A dilute Sn dopant in B20 cobalt monosilicide (space group P2₁3, no. 198) was studied in r2SCAN meta-GGA, where its heat of solution of Sn on Si's site equals 1.77 eV, its heat of solution of Sn on Si's site at saturation equals 1.77 eV and its change of volume by one atom of Sn on Si's site equals 9.7 Å³.